With r²SCAN, we obtain for the (100) surface of Ga2Te5 (space group I4/m) an ionization potential of 5.7 eV.